Calculated properties

PBE+D3(BJ) predicts that rhombohedral Pt3SSe5 (R3, no. 146) (remark: doubtful) has a density of states within about 0.2 eV of the Fermi level of 0.203 states/eV per atom.
PBE predicts that the tetragonal InAl4 (110) surface (I4/mmm, no. 139) (slab thickness = 8.5 Å) has a mean distance to the nearest neighbour of 2.909 Å, a distance between the film's outermost nuclei of 7.533 Å and a shortest distance between two atoms of 2.838 Å.
PW91 gives a (11-20) thin film of tantalum diboride (around 9 angstroms thick, outermost tantalum swapped out for manganese) a density of states within about 0.2 eV of the Fermi level of 0.278 states/eV per atom, a spin polarisation near the Fermi level of 1.89 % and a largest spin moment on one atom of 2.488 μB.
PBE+D3 gives monoclinic BiSbSeTe2 (Cm, no. 8) a volume of 32.3 Å³/atom.